Simulation summary

B2 MnPd (Pm-3m, no. 221), Cu_Mn defect, 1 in 16
functional: LDA
density of states within about 0.4 eV of the Fermi level: 0.688 states/eV per atom
spin polarisation near the Fermi level: -3.71 %
net spin moment of the cell: 4.636 μB
largest spin moment on one atom: 3.730 μB

ZrTi3Si2 (Fmm2)
functional: r²SCAN
density of states within about 0.4 eV of the Fermi level: 0.572 states/eV per atom
energy of mixing from Zr2Si and Ti2Si in the I4/mcm structure: 38.08 meV/atom

ScZr12Al3 (P4/mmm), neutral Al-on-Zr antisite (site 2 of 5), 32-atom cell
functional: GGA-PBEsol
density of states within about 0.4 eV of the Fermi level: 1.018 states/eV per atom

rock-salt ZrN (Fm-3m)
functional: v2-sregTM
density of states within about 0.4 eV of the Fermi level: 0.333 states/eV per atom